Simulation summary

## V3Al2C2N3 [R3m], -1% biaxial strain in the (10-10) plane
MACE-MPA-0 (machine-learned potential) results
energy relative to the unstrained cell: 2.418 meV/atom
mean in-plane stress, positive in tension: -4.458 GPa

## Zn3STe2 [No. 156], uniaxially strained by +0.5% along [1-100]
LDA results
remark: doubtful: the gap is so narrow that the bands may be crossed or inverted
computed band gap: 0.11 eV

## Ti2Pt2InSb [I-42d], -1.2% biaxial strain in the (001) plane
HSE06 results
volume: 19.3 Å³/atom

## FeSbO4 [No. 5]
PBEsol results
largest spin moment on one atom: 3.801 μB

## AgCuSbO3 [No. 7], under an applied pressure of 2.5 GPa
PBEsol results
volume: 12.6 Å³/atom

## C32H22CuN8O4S4 [P1], at 2 GPa
rVV10+SOC results
largest spin moment on one atom: 0.317 μB
largest orbital moment on one atom, in size: 0.012 μB

## magnesium carbide (MgC2) [No. 136], under biaxial strain of -0.75% in the (110) plane
PBEsol results
computed smallest direct gap: 2.674 eV

## Ag4SiGeS6 [No. 8]
PBEsol+D3(BJ) results
hole mass (harmonic mean over directions): 0.946 m_e

## Pt3In [I4/mmm], +2.4% uniaxial strain along [110]
HSE03 results
computed band gap: 0.00 eV
experiment: unstrained Pt3In (Cu3Au type, Pm-3m): band gap = 0 eV (a metal, no gap)

## ordered PbS0.25Te0.75 [No. 166], under biaxial strain of +3% in the (0001) plane
TASK results
computed band gap: 1.12 eV

## Cr5Al2CN2 [R-3m], spins ferromagnetic
HSE06 results
density of states within about 0.4 eV of the Fermi level: 0.208 states/eV per atom
spin polarisation near the Fermi level: -41.39 %
largest spin moment on one atom: 2.489 μB

## FeAsP [No. 10]
SCAN+rVV10 results
computed smallest direct gap: 0.801 eV